Calculated properties

Compound & Case & Method & Remark & Lowest removal energy found among the sites, with any ligands supplied by the surface [eV] \\
\hline
rearranged, otherwise clean β-Si3N4(0001) slab with HF adsorbed at an areal density of 4.7 nm⁻² & removal of one surface atom as NH3(g), 1.50 nm² slab cell & rev-vdW-DF2//r2SCAN+rVV10 & not checked against measurements; a rebuilt layer, which a real surface needn't reach; an upper bound & 5.45 \\
Br-adsorbed Si(111) (θ = 2.6 Br/nm², clean starting surface: 2×2 with adatoms and rest atoms) & removal of one surface atom as SiBr4(g), 1.53 nm² slab cell & r2SCAN+rVV10 & not checked against measurements; an upper bound & 5.18 \\
diamond(100)-(2×1), with one H on each dimer atom, after adsorbing 15.8 O per nm² & removal of one surface atom as CO2(g), 1.01 nm² slab cell & HSE06//r2SCAN+rVV10 & not checked against measurements; an upper bound & 2.97 \\
S/Rh(100) with 3.5 S atoms nm⁻² adsorbed on the originally clean surface & removal of one surface atom as Rh(g), 1.15 nm² slab cell & r2SCAN+rVV10 & not checked against measurements; an upper bound; its electronic state is in doubt & 6.79 \\
initially bare 4H-SiC(11-20) slab + 0.9 O nm⁻² & removal of one surface atom as SiO(g), 1.07 nm² slab cell & r2SCAN+rVV10 & not checked against measurements; a rebuilt layer, which a real surface needn't reach; an upper bound; this coverage is unstable against its neighbours, or a lower structure was missed & 5.25 \\
I/Ru(10-10) with 13.1 I atoms nm⁻² adsorbed on the originally clean surface & removal of one surface atom as RuI4(g), 0.92 nm² slab cell & rev-vdW-DF2//r2SCAN+rVV10 & not checked against measurements; a rebuilt layer, which a real surface needn't reach; an upper bound; its electronic state is in doubt; r2SCAN+rVV10's magnetism here may be an artefact & 0.89 \\
initially bare anatase TiO2(001), after replacing 3.1 O per nm² by 2 Cl each & removal of one surface atom as TiCl4(g), 1.28 nm² cell & HSE06//r2SCAN+rVV10 & not checked against measurements; a rebuilt layer, which a real surface needn't reach; an upper bound; the starting surface has a lower form & 2.05 \\
initially clean amorphous InGaZnO4 after adsorption of 12.0 HCl/nm² & removal of one surface atom as ZnCl2(g), 1.16 nm² slab cell & HSE06//r2SCAN+rVV10 & not checked against measurements; a rebuilt layer, which a real surface needn't reach; an upper bound; one patch of a glass that a learned potential made & 1.60 \\
Ge(100) 2×1 with each dimer OH-capped on one atom and H-capped on the other, the OH-capped atoms all on the same side of the row, and 1.6 Cl per nm² substituted for OH & removal of one surface atom as GeCl(g), 1.28 nm² slab cell & rev-vdW-DF2//r2SCAN+rVV10 & not checked against measurements; an upper bound & 4.01 \\
H-covered rutile SnO2(110) at 9.3 H/nm², starting from the bare surface & removal of one surface atom as H2O(g), 1.29 nm² slab cell & r2SCAN+rVV10 & not checked against measurements; a rebuilt layer, which a real surface needn't reach; an upper bound; sensitive to the slab's thickness & 0.74 \\
rearranged form of hydroxylated tetragonal SrTiO3(001), SrO-ended, with OH that bridge two Sr and lattice OH, after replacing 1.7 OH per nm² by F & removal of one surface atom as SrF2(g), 1.21 nm² cell & HSE06//r2SCAN+rVV10 & not checked against measurements; an upper bound & 4.04 \\
Si0.5Ge0.5(100)-(2×1):H surface (one H on each dimer atom) with 13.1 O per nm² then adsorbed & removal of one surface atom as SiO(g), 1.23 nm² slab cell & RPBE//r2SCAN+rVV10 & not checked against measurements; a rebuilt layer, which a real surface needn't reach; an upper bound; one random arrangement of the alloy & 3.29 \\
HF-loaded (2.0 per nm²) GaN(10-10) with one NH2 bound to each top Ga and one H bound to each top N & removal of one surface atom as NH3(g), 0.99 nm² slab cell & rev-vdW-DF2//r2SCAN+rVV10 & not checked against measurements; an upper bound & 0.49 \\
initially bare TiN(100), after adsorbing 5.6 I per nm² & removal of one surface atom as TiI(g), 0.71 nm² cell & r2SCAN+rVV10 & not checked against measurements; an upper bound & 7.82 \\
Cl/GaAs(110) with 8.9 Cl atoms nm⁻² adsorbed on the originally clean surface & removal of one surface atom as GaCl3(g), 1.35 nm² slab cell & HSE06//r2SCAN+rVV10 & not checked against measurements; a rebuilt layer, which a real surface needn't reach; an upper bound & 0.21 \\
fluorinated cubic bixbyite Y2O3(111) (initial bridging F density 3.1 nm⁻²) at an adsorbed HF coverage of 4.1 nm⁻² & removal of one surface atom as YF3(g), 1.94 nm² slab cell & r2SCAN+rVV10 & not checked against measurements; a rebuilt layer, which a real surface needn't reach; an upper bound & 7.25 \\
restructured low-cristobalite SiO2(101) carrying NH2, after uptake of 4.9 HCl nm⁻² & removal of one surface atom as H2O(g), 1.63 nm² slab cell & HSE06//r2SCAN+rVV10 & not checked against measurements; an upper bound; the surface is metastable, as it has a lower form & 5.45 \\
rearranged form of amorphous Ta2O5 with OH, after adsorbing 6.3 HCl per nm² & removal of one surface atom as H2O(g), 1.27 nm² cell & r2SCAN+rVV10 & not checked against measurements; a rebuilt layer, which a real surface needn't reach; an upper bound; one patch of a glass that a learned potential made; the starting surface has a lower form & 0.72 \\
F/Cu(100) with 11.8 F atoms nm⁻² adsorbed on the originally clean surface & removal of one surface atom as Cu(g), 1.01 nm² slab cell & rev-vdW-DF2//r2SCAN+rVV10 & not checked against measurements; a rebuilt layer, which a real surface needn't reach; an upper bound & 3.73 \\
AlN(0001) after 8.0 HCl per nm² adsorb on a surface having three Al–NH2 and one Al–NH3 per four top-layer Al atoms & removal of one surface atom as NH3(g), 1.00 nm² slab cell & HSE06//r2SCAN+rVV10 & not checked against measurements; an upper bound; the polar slab has an unscreened field & 1.50 \\
amorphous Si2N2O with 1.7 NH2, 3.4 OH and 3.4 NH per nm², after adsorbing 6.8 HCl per nm² & removal of one surface atom as SiCl4(g), 1.18 nm² slab cell & r2SCAN+rVV10 & not checked against measurements; a rebuilt layer, which a real surface needn't reach; an upper bound; one patch of a glass that a learned potential made; the starting surface has a lower form & 5.14 \\
0.9 O atoms nm⁻² on initially bare CoSi2(111) ending in a Si-Co-Si trilayer & removal of one surface atom as SiO(g), 1.10 nm² slab cell & r2SCAN+rVV10 & not checked against measurements; an upper bound & 3.61 \\
initially bare monoclinic WO3(001), after adsorbing 5.5 HF per nm² & removal of one surface atom as H2O(g), 1.08 nm² cell & rev-vdW-DF2//r2SCAN+rVV10 & not checked against measurements; an upper bound & 1.09 \\
O/Ir(111) with 3.9 O atoms nm⁻² adsorbed on the originally clean surface & removal of one surface atom as IrO2(g), 0.76 nm² slab cell & rev-vdW-DF2//r2SCAN+rVV10 & not checked against measurements; an upper bound & 6.76 \\
rearranged form of bare β-Ga2O3(010), after adsorbing 10.2 HCl per nm² & removal of one surface atom as GaCl3(g), 1.37 nm² cell & rev-vdW-DF2//r2SCAN+rVV10 & not checked against measurements; a rebuilt layer, which a real surface needn't reach; an upper bound & 1.12 \\
initially pristine α-MoO3(010) with HCl adsorbed at 3.1 nm⁻² & removal of one surface atom as H2O(g), 1.29 nm² slab cell & rev-vdW-DF2//r2SCAN+rVV10 & not checked against measurements; a rebuilt layer, which a real surface needn't reach; an upper bound; the slab may be too thin & 1.04 \\
pristine hexagonal-phase La2O3(0001) slab after HCl adsorption at 11.6 per nm² & removal of one surface atom as LaCl3(g), 1.20 nm² slab cell & HSE06//r2SCAN+rVV10 & not checked against measurements; a rebuilt layer, which a real surface needn't reach; an upper bound & 3.14 \\
O/Ta(110) with 26.1 O atoms nm⁻² adsorbed on the originally clean surface & removal of one surface atom as TaO2(g), 0.92 nm² slab cell & r2SCAN+rVV10 & not checked against measurements; a rebuilt layer, which a real surface needn't reach; an upper bound & 6.67 \\
I/Nb(110) with 4.3 I atoms nm⁻² adsorbed on the originally clean surface & removal of one surface atom as NbI3(g), 0.92 nm² slab cell & RPBE//r2SCAN+rVV10 & not checked against measurements; an upper bound & 7.62 \\
Cl/Au(100) with 17.8 Cl atoms nm⁻² adsorbed on the originally clean surface & removal of one surface atom as AuCl3(g), 1.34 nm² slab cell & rev-vdW-DF2//r2SCAN+rVV10 & not checked against measurements; a lower structure may exist; a rebuilt layer, which a real surface needn't reach; an upper bound & 2.22 \\
slab of W(110) with preadsorbed O (0.50 ML, 2×1 pattern, threefold hollow positions) and 7.1 F atoms subsequently adsorbed per nm² & removal of one surface atom as WO2F2(g), 1.13 nm² slab cell & r2SCAN+rVV10 & not checked against measurements; a rebuilt layer, which a real surface needn't reach; an upper bound & 6.02 \\
hydroxylated monoclinic ZrO2(-111), with 4.5 bridging OH per nm², after adsorbing 0.8 HCl per nm² & removal of one surface atom as H2O(g), 1.33 nm² cell & RPBE//r2SCAN+rVV10 & not checked against measurements; a rebuilt layer, which a real surface needn't reach; an upper bound & 0.70 \\